Computed values

C48H20Cl4 (space group P-1, triclinic) | rVV10 | harmonic mean of the directional hole effective masses: 4.461 m0
SbB7P6As2 (space group P3m1, trigonal) | PBEsol | ΔEf: -0.27 eV per atom
AgFeSnSe4 (space group Imma), -1% biaxial strain in the (001) plane | PBEsol | maximum distance from Ag to its first-shell neighbors: 2.601 Å | lattice strain perpendicular to the (001) planes: 1.238 %
AuCoS2 (space group P6_3/mmc, hexagonal) | PBEsol | ΔEf: -0.41 eV per atom
PtFePdNi (space group P2/m, monoclinic) | WC | calculated bandgap energy: 0.00 eV
V6O (space group P-31m, trigonal) | PBEsol | ΔEf: -0.47 eV per atom
ScHfNi4Si2 (space group Amm2, orthorhombic) | LDA | electronic DOS in a window of about ±0.2 eV centered on the Fermi energy: 0.506 states/eV per atom
RuPt (space group Pmma, orthorhombic) | PBEsol | cell volume per atom: 14.2 Å^3/atom
Ge2AsP (space group Amm2, orthorhombic) | BEEF-vdW | electronic DOS in a window of about ±0.4 eV centered on the Fermi energy: 0.238 states/eV per atom
IrAlF6 (space group R-3, rhombohedral) | SevenNet-0 (machine-learned potential) | elastic stiffness coefficient c44: 56.96 GPa | Poisson's ratio (Voigt–Reuss–Hill average): 0.130 | longitudinal sound velocity vl (polycrystalline): 3.541 km s⁻¹ | transverse wave speed cT in a polycrystalline solid: 2.310 km s⁻¹ | Debye temperature ΘD from the average sound velocity: 326.3 K
C3Si (space group Pmma, orthorhombic), biaxial ε∥ = +3%, (001) plane | Tersoff (force field) (remark: doubtful: it relaxed to a cell whose proportions differ from the given one's by over 8%) | cell volume per atom: 9.1 Å^3/atom
BaBi2Al2O7 (space group R32, rhombohedral), -3% strain along the [0001] axis, no transverse cell relaxation | M06-2X | calculated bandgap energy: 7.33 eV